{"formula": "titanium adatom on tungsten (211)", "xc": "DFT-PBEsol", "distance to the nearest W atom (at its lowest site) [Å]": 2.55, "height above the clean surface's outermost atom (at its lowest site) [Å]": 1.20, "Bader charge (at its lowest site) [e]": 0.82, "magnitude of its Hirshfeld spin moment (at its lowest site) [μB]": 0.00}
{"formula": "single nitrogen adatom on bare WC(0001) ending in W", "xc": "r2SCAN+rVV10", "distance to the nearest W atom (at its lowest site) [Å]": 2.01, "height above the clean surface's outermost atom (at its lowest site) [Å]": 1.18, "Bader charge (at its lowest site) [e]": -1.34, "magnitude of its Hirshfeld spin moment (at its lowest site) [μB]": 0.00}